DFT results

| formula | symmetry | case | theory | remark | result |
|---|---|---|---|---|---|
| amorphous oxide with a metal composition of In:Ga:Zn = 3:1:1 | - | O atom (neighbours Ga at 1.89 Å (which has 5 O), Zn at 2.00 Å (4 O), In at 2.09 Å (6 O)), quenched, defect-free, sample ID 6, 1 eV broadening applied, energy calibrant: measured ZnO peak | r2SCAN with a full core hole | such values missed their lab check; a learned potential made the glass | O K-edge XANES onset energy at σ = 0.25 Mb 531.69 eV; center of gravity of the O K-edge absorption from 528 to 548 eV 538.35 eV; O K-edge NEXAFS peak position (1st of 3) 533.8 eV; energy of the 2nd of 3 peaks in the O K-edge XANES 536.9 eV; energy of the 3rd of 3 peaks in the O K-edge XAS spectrum 543.7 eV |
| Re | P63/mmc | O trapped at a vacancy, O next to 3 Re, including the vacancy's formation, O taken from H2O with release of H2 | RPBE on rescaled r2SCAN geometries | not checked against measurements | solution energy without ZPE correction 3.87 eV; solution energy including r2SCAN zero-point energy 3.67 eV |
| Si(GeH3)2(OH)-GeH3 + OH⁻ + N(CH3)4⁺ (aq), TS3 of Si-Ge cleavage, SiGe cluster model | - | 3 further explicit waters, etchant at 1 mol/L, its parts already together, associative path; at this point: H transfer | B3LYP-D4/C-PCM | - | Si(central)–Ge(leaving) bond length 4.190 Å; magnitude of the imaginary vibrational frequency 1417 cm-1 |
| amorphous ternary oxide containing indium and zinc in a mole ratio of 1 to 5 | - | O atom (bonded to 1 In and 3 Zn; 2.79 Å from the defect) at interstitial H (charge +1; as a hydroxyl; nearest metals Zn at 2.3 Å, Zn at 2.4 Å, Zn at 2.5 Å, Zn at 2.5 Å and Zn at 2.8 Å) | LAK on r2SCAN geometries | such values missed their lab check; a learned potential made the glass | ¹⁷O QCC (C_Q) -1.70 MHz |
| bare Ru(0001) | - | C atom (bonded to 3 H and C; one of 9 alike) of intact adsorbed Ta(NtBu)(NEt2)3, coverage 0.63 per nm² | r2SCAN ΔSCF on r2SCAN+rVV10 geometries | not checked against measurements; a charge-transfer final state, so the main line may lie higher | core-level C 1s binding-energy shift (relative to C bonded to 3 H and C in gaseous Ta(NtBu)(NEt2)3, a mean over 9 such atoms, after adding the adsorbate-free surface's work function) 0.27 eV; final-state (screening) part of the C 1s shift (relative to C bonded to 3 H and C in gaseous Ta(NtBu)(NEt2)3, a mean over 9 such atoms, after adding the adsorbate-free surface's work function) -1.69 eV |
| AlN | - | Ge_Al-V_Al pair, charge +1, spin 3/2, about Cs symmetry, nucleus: Al with 4 N at 1.87 to 1.90 Å, 4.61 Å from the atom with the most spin | PBEsol on HSE06 geometries | - | ²⁷Al CQ 4.29 MHz; net spin within the atom's Voronoi cell 0.001 electrons |
| orthorhombic IrSi | Pnma | point defect Ar_i, most stable site, Ar next to 4 Ir and 5 Si, host Si/Ir displaced off the lattice sites | r²SCAN | - | shortest Ar-Ir interatomic distance 2.48 Å; shortest Ar-Si interatomic distance 2.73 Å; d(Ar–V_Ir) with the vacancy at the nearest ideal Ir site 1.04 Å; off-centre distance of Ar from the nearest Si vacancy site 1.4 Å |
| antimony atom replacing sulfur in a free-standing GaS monolayer | - | - | r2SCAN+rVV10 | such values missed their lab check | charge-state transition level (0/+) referenced to the VBM -0.09 eV; charge-state transition level (0/+) under the CBM 2.90 eV; ε(+1/0) − E_vac -6.59 eV; charge-state transition level (-/0) referenced to the VBM 1.00 eV; charge-state transition level (-/0) under the CBM 1.81 eV; ε(0/-1) − E_vac -5.50 eV |
| orthorhombic Sb2Se3 | Pnma | interstitial Cl | DD-RSH-CAM | the guest may have taken a host atom's site | closest chlorine–antimony distance, charge state +3 2.54 Å; closest chlorine–antimony distance, charge state +1 2.56 Å |
| amorphous ternary oxide containing indium and zinc in a mole ratio of 5 to 1 | - | O atom (bonded to 3 In and 1 Zn; 3.07 Å from the defect) at an O vacancy holding two H (charge 0; as two H on metals; the missing O was bonded to 3 In; nearest metals In at 1.8 Å, In at 2.2 Å, In at 2.3 Å, In at 3.1 Å and In at 3.3 Å) | HSE06 on r2SCAN geometries | such values missed their lab check; a learned potential made the glass; includes a lasting rearrangement of the glass; the sign means little, as η is near 1 | ¹⁷O QCC (C_Q) -3.04 MHz |
| substitutional Al on Si sites at the MoSi2(110)/TaN(0001) interface (tetragonal MoSi2, Ta-terminated WC-type TaN) | - | 1 solute per 0.71 nm², 4:9 surface unit cell match, twist angle 0.1°, TaN strain 2.8% and 2.5% | GGA-PBEsol | the same calculation in r2SCAN missed its lab check; an idealized interface, with no sites tried inside the TaN; the conductor would break within itself first | change in Griffith work of interfacial separation per solute atom (Rice-Wang, negative if embrittling), solute on the TaN fracture surface 1.11 eV |
| Ta(CH3)3Cl2* → Ta(CH3)2Cl2* + CH3* on H-precovered, Al-terminated Al3Ta(110) (17.2 H/nm²) | - | slab area 1.4 × 10⁻¹⁴ cm² per cell | optB88-vdW//rev-vdW-DF2 | the same calculation in rev-vdW-DF2 missed its lab check on clean surfaces' barriers; the surface itself rearranges; the layer rearranges into a higher form than its reference, and a lower one may exist; the search may have missed a lower arrangement of the layer; may include a further rebuilding of the surface; only an estimate, as no saddle converged; DFT didn't follow the whole path | activation barrier relative to the adsorbed reactant 0.99 eV |
| tetragonal HfSiO4 | I41/amd | La_Hf-Ti_Hf pair, charge +1, spin 1, about C1 symmetry, nucleus: Ti with 7 O at 1.91 to 2.10 Å, part of the defect, 3.03 Å from the atom with the most spin | HSE | not checked against measurements | CQ(⁴⁷Ti) -14.3 MHz; EFG asymmetry parameter η 0.37 |
| amorphous oxide with a metal composition of In:Ga:Zn = 1:3:6 | - | O atom (bonded to 1 In, 1 Ga and 1 Zn; 3.24 Å from the defect) at an O vacancy with one H 2.5 Å away (charge -1; as H on metal; the missing O was bonded to 1 Ga and 2 Zn; the metals nearest to the vacant site are Zn at 1.3 Å, Ga at 1.7 Å, Ga at 2.8 Å, Zn at 2.9 Å and Zn at 3.4 Å) | HSE06 on r2SCAN geometries | such values missed their lab check; a learned potential made the glass; metals trap two of the electrons, and in HSE06 such forms are almost never as stable as charge +1 | ¹⁷O QCC (C_Q) 4.74 MHz |
| non-crystalline Al2O3 layer over a non-crystalline In3GaZn2O8 underlayer | - | O atom (bonded to 3 Al at 1.78 to 1.94 Å; 2.2 Å from the defect's centre; 5.3 Å into the amorphous Al2O3 from the other interface) at an O vacancy (charge +2; 5.2 Å into the amorphous Al2O3 from the interface) in a stack | HSE06 ΔSCF | atoms' shifts narrowly missed their lab check; one small model of the interface; includes a wider rearrangement of the stack | O 1s CLS vs. mean BE inside defect-free a-Al2O3 1.15 eV |
| rutile SnO2 | P42/mnm | In_Sn-Sb_Sn pair, charge +1, spin 1/2, about Cs symmetry, nucleus: O with 2 Sn at 2.15 to 2.17 Å and 1 In at 2.28 Å, with the most spin | HSE | - | isotropic hyperfine interaction with the oxygen-17 nucleus -52.1 MHz; ¹⁷O anisotropic hfi parameter (A∥ − a)/2 -131 MHz; nuclear quadrupole coupling constant of ¹⁷O -13.5 MHz; EFG asymmetry parameter η 0.28; net spin within the atom's Voronoi cell 0.895 electrons; PAW-sphere s spin population of the atom 0.013 electrons |
| gaseous MgH(NEt2)⁺ | - | doublet, cation of: (diethylamido)hydridomagnesium | ωB97X-D3(BJ) | - | Mg Hirshfeld charge 0.67 e; Hirshfeld charge of the lone H atom attached to the central Mg atom -0.19 e; q_Hirshfeld(NEt2) 0.52 e; Hirshfeld spin population on the Mg atom 0.04; unpaired spin population on the terminal H of the central Mg from Hirshfeld analysis 0.00; diethylamido ligand spin population (Hirshfeld) 0.97 |
| BN | F-43m | interstitial Mo, neutral, 1e20 defects/cm³ | r2SCAN + T-matrix and Boltzmann transport | this method missed its lab check | lattice thermal conductivity at 300 K with defect scattering from force-constant changes only (defect mass neglected) 214 W/(m·K) |
| reaction Co(acac)3* + H* → Co(acac)2* + Hacac* on Co/Si-terminated CoSi2(110) | - | Hacac: acetylacetone (enol), acac: acetylacetonate | optB88-vdW//rev-vdW-DF2 | the same calculation in rev-vdW-DF2 missed its lab check; only an estimate, as no saddle converged | ΔE‡ from the separately adsorbed reactants 1.01 eV |
| antipolar orthorhombic (Pbca) HfO2 with La on 12.5% of the cation sites and compensating vacancies on 3.12% of the O sites, with the dopants filling adjacent cation planes in turn, normal to the polar phase's a axis | - | relaxed lattice, Hf28La4O62 simulation cell | HSE06 on r2SCAN+rVV10 geometries | not checked against measurements | calculated Eg (counting any defect levels) 5.62 eV |
| amorphous ternary oxide containing gallium and zinc in a mole ratio of 1 to 1 | - | O atom (of a hydroxyl; neighbours Ga at 1.87 Å (which has 4 O), Ga at 2.06 Å (5 O); H at 0.972 Å; 0.97 Å from the defect) at interstitial H (charge +1; as a hydroxyl; nearest metals Ga at 2.4 Å, Ga at 2.4 Å, Ga at 2.9 Å, Ga at 3.1 Å and Ga at 3.7 Å), 1 eV broadening applied, energy calibrant: measured ZnO peak | LAK with a full core hole on r2SCAN geometries | such values missed their lab check; a learned potential made the glass | O K-edge XANES onset energy at σ = 0.25 Mb 533.83 eV; center of gravity of the O K-edge absorption from 528 to 548 eV 539.28 eV; O K-edge NEXAFS peak position (1st of 2) 536.6 eV; energy of the 2nd of 2 peaks in the O K-edge XANES 542.3 eV |
| ZnO (P63mc) with Ta on 1.39% of the Zn sites (5.9×10²⁰ cm⁻³) | - | periodic array of neutral dopants, at the undoped r2SCAN lattice, site symmetry 3m | r²SCAN | not checked against measurements; another form is close in energy, and other methods may prefer it | (EF − E_CBM)_SOC − (EF − E_CBM)_noSOC for the rigid-band pristine host with the same number of electrons 0.000 eV |
| amorphous oxide with a metal composition of In:Ga:Zn = 1:4:1 | - | O atom (bonded to 1 In and 2 Ga; 3.55 Å from the defect) at interstitial H (charge +1; as a hydroxyl; nearest metals Ga at 2.4 Å, Ga at 2.4 Å, Ga at 2.8 Å, Zn at 2.9 Å and Ga at 3.0 Å) | HSE06 on r2SCAN geometries | such values missed their lab check; a learned potential made the glass | ¹⁷O QCC (C_Q) 6.31 MHz |
| Ir(CH2CHCH2)(CO)3* → Ir(CH2CHCH2)(CO)2* + CO* on Ir(211) with 7.7 CO/nm² preadsorbed | - | slab area 1.82 × 10⁻¹⁴ cm² per cell | harmonic transition-state theory on RPBE//rev-vdW-DF2 | an adsorbed state may be short-lived; it may split as it lands; may be too fast, as any rise to the separated fragments isn't counted; the reactant is unbound in this method, so this means little | lg(k_fwd/s⁻¹) at 200 °C 12.3; lg(k_fwd/s⁻¹) at 300 °C 12.4; lg(k_fwd/s⁻¹) at 400 °C 12.5 |